DFT results

| Compound | System | Theory | Remark | Result |
|---|---|---|---|---|
| magnesium- and tungsten-codoped wurtzite AlN, with 37.5% and 12.5% of cation sites occupied, respectively | stress-free, one quasi-random Al24Mg18W6N48 cell | r²SCAN | not checked against measurements | lattice constant a 3.272 Å; lattice constant c 5.018 Å |
| reaction C2H2* → 2 CH* on Si-terminated tetragonal MoSi2(112) precovered with 7.3 Si per nm² | 1.24 nm² cell | rev-vdW-DF2 | not checked against measurements; the surface itself rearranges; the layer rearranges into a lower form than its reference; the search may have missed a lower arrangement of the layer | reaction energy (each species adsorbed separately) 0.29 eV |
| clean ruthenium (0001) surface | acetylacetone (enol) adsorbed, 1.01 nm² cell | r2SCAN+rVV10 | - | molecular adsorption energy (negative if bound) -2.17 eV |
| the gas-phase dissociative electron attachment e⁻ + MoCpCl(CO)3 → MoCp(CO)3 + Cl⁻ | - | r2SCAN-D4//ωB97X-D3(BJ) | not checked against measurements | thermochemical threshold energy at 0 K -0.48 eV |